First-principles data

crystal	system	method	remark	result
MoBr4 on I-precovered Mo(110) (5.3 I/nm²)	1.12 nm² cell	rev-vdW-DF2	the layer rearranges into a higher form than its reference, and a lower one may exist	shortest adsorbate-surface Mo-Mo bond length 2.73 angstrom; minimum adsorbate–surface Br–Mo distance 2.58 angstrom; r_max(Mo–Br), adsorbate-internal bonds 2.64 angstrom
MoF6 adsorbed on the clean β-Mo2N(001) surface	coverage 0.69 per nm², intact	r2SCAN+rVV10	partly dissociated, with a bond stretched by over 18%; the surface is metastable, as it has a lower form	shortest Mo(ads)–Mo(surf) bond 2.60 angstrom; shortest Mo-N bond length between adsorbate and surface 2.13 angstrom; shortest F-Mo bond length between adsorbate and surface 2.08 angstrom; largest Δd(Mo-F) on adsorption 0.352 angstrom